Cd2Zn2TeSe3 (Fmm2)
functional: r2SCAN0
calculated E_gap: 2.49 eV

Hf1 Si8 Ti2 Zr1 (Amm2, #38)
functional: r2SCAN+SOC
remark: doubtful: it includes the strain energy of another functional's geometry
formation energy from the elements: -0.57 eV per atom

Ga5AlN6 (Cm)
functional: DFT (r2SCAN)
remark: doubtful: it includes the strain energy of another functional's geometry
formation energy from the elements: -0.78 eV per atom

ordered Sn0.25Ge0.75Te (Pm, #6), (001) biaxial strain, ε∥ = +3%, ε⊥ = 0
functional: rev-vdW-DF2
energy difference ΔE with respect to the unstrained lattice: 11.68 meV/atom
average in-plane stress (tensile positive): 2.072 GPa

S3 Se1 Sn1 Zr1 (P3m1, #156), +1.5% [1-100] uniaxial strain
functional: PBE+D3(BJ)
average lateral strain: -0.343 %

VCl3, sheet, +1.2% biaxial strain in its plane
functional: DFT (PBE)
net spin moment: 0.50 μB per atom

Zr2CoNiSi4 (Pm), +1.5% biaxial strain in the (001) plane
functional: DFT (LDA)
N(E) within ~0.2 eV of EF: 0.351 states/eV per atom

B2 AuMg (Pm-3m, #221)
functional: PET-OMat-S (machine-learned potential)
modulus of rigidity (Hill average): 32.49 GPa
modulus of elasticity (Hill average): 85.94 GPa
elastic tensor component C11: 104.8 GPa
elastic tensor component C12: 68.62 GPa
elastic tensor component C44: 48.05 GPa
Hill-averaged Poisson ratio: 0.323

Mg3 Na2 P2 S1 (P4/mmm, #123), biaxial ε∥ = -2.4%, (001) plane
functional: SevenNet-0 (machine-learned potential)
remark: without LO-TO splitting
top zone-centre optical mode: 362 cm⁻¹

Ni1 Ru1 Si2 Ti1 (I-4m2, #119)
functional: DFT (LDA)
N(E) within ~0.2 eV of EF: 0.610 states/eV per atom

La2 Ni1 S6 Si1 (P4/mmm, #123), external pressure of 5 GPa
functional: DFT (PBEsol)
volume change: -4.437 %

Se8 Sn3 Zr1 (P-3m1, #164), uniaxial [1-100] strain of +3%, laterally clamped
functional: PBE+D3(BJ)
average nearest-neighbor distance ⟨dNN⟩: 2.721 angstrom
d_min(Se–first shell): 2.713 angstrom
maximum first-shell bond length around selenium: 2.778 angstrom

As1 Sb1 Se3 (R3m, #160)
functional: hybrid DFT (HSE06)
remark: doubtful: the step to a band edge, which was taken from another method's bands, may not hold here
calculated E_gap: 0.36 eV

ordered MoS0.5Se1.5 (P3m1, #156), +1.2% [0001] uniaxial strain
functional: PET-OMAD-S+D3(BJ) (machine-learned potential)
mean atomic volume: 18.2 A^3/atom

Ge1 Si1 W1 (Cm, #8), +1% [010] uniaxial strain
functional: DFT (PBEsol)
N(E) within ~0.2 eV of EF: 0.145 states/eV per atom

L21 MnAu2Al
functional: DFT (r2SCAN)
N(E) within ~0.2 eV of EF: 0.347 states/eV per atom
average electron speed at the Fermi level: 9.254 10⁵ m/s
electron spin polarization in an energy window around EF: -32.02 %
largest on-site spin moment: 4.025 Bohr magnetons

ordered Mg0.5Zn0.5Te (P-4m2, #115)
functional: DFT (PBEsol)
mean atomic volume: 30.5 A^3/atom

Pd1 Pt2 Si4 Ti1 (Pm, #6), (001) biaxial strain, ε∥ = -4.5%, ε⊥ = 0
functional: DFT (r2SCAN)
average nearest-neighbor distance ⟨dNN⟩: 2.409 angstrom
d_min(Si–first shell): 2.382 angstrom
maximum first-shell bond length around silicon: 2.587 angstrom

C1 N1 Nb1 Ta1 (P3m1, #156)
functional: PET-MAD-S 1.6 (machine-learned potential)
mean atomic volume: 13.6 A^3/atom

F1 H1 La1 (F-43m, #216), external pressure of 12 GPa
functional: PW91+U
N(E) within ~0.2 eV of EF: 0.412 states/eV per atom
average electron speed at the Fermi level: 4.430 10⁵ m/s

BaCaTi2O6 (Fm-3m)
functional: rigid-ion Morse (force field)
modulus of rigidity (Hill average): 95.37 GPa
modulus of elasticity (Hill average): 240.7 GPa
elastic tensor component C11: 251.5 GPa
elastic tensor component C12: 126.8 GPa
elastic tensor component C44: 126.8 GPa
Hill-averaged Poisson ratio: 0.262

Nb1 O5 Ta1 (Pmn21, #31), biaxial ε∥ = +3%, (001) plane
functional: DFT (PBE)
calculated direct gap Eg,dir: 2.999 eV

ordered Ga0.5Al0.5N (P3m1, #156)
functional: MACE-MPA-0+D3(BJ) (machine-learned potential)
structural energy difference relative to the Pmn21 form: 4.53 meV/atom

Al2 Bi1 La1 O6 (P42/mcm, #132), +1% [100] uniaxial strain
functional: DFT (PBEsol)
energy difference ΔE with respect to the unstrained lattice: 0.912 meV/atom
tension-positive uniaxial stress: 2.972 GPa